Simulation summary

Compound & Case & Theory & Remark & Result \\
\hline
amorphous SiO2 with 1.4 free OH per nm² & one impact of a neutral 25 eV Ar atom, incident along the normal, aimed at a point 0.1 Å from the middle of the widest gap between the top atoms, on a line that passes 0.78 Å from O 3.4 Å below the top and 1.48 Å from Si 3.7 Å below the top, slab at 0 K & r2SCAN molecular dynamics & the total energy wasn't well conserved; one trajectory, not a mean; a learned potential made the glass & max. recoil energy (target O atoms) 8.01 eV; max. recoil energy (target Si atoms) 1.07 eV; max. recoil energy (target H atoms) 0.09 eV \\
m-HfO$_{2}$($\bar{1}$11) fluorinated to 18.3 F atoms/nm² & one impact of a neutral 5 eV H atom, incident along the normal, aimed at a point 0.1 Å from the highest Hf atom, on a line that passes 0.54 Å from F 1.8 Å above the top and 0.10 Å from Hf at the top, slab at 0 K & r2SCAN molecular dynamics & the total energy wasn't well conserved; one trajectory, not a mean & max. recoil energy (target O atoms) 0.05 eV; max. recoil energy (target Hf atoms) 0.04 eV; max. recoil energy (target F atoms) 0.46 eV \\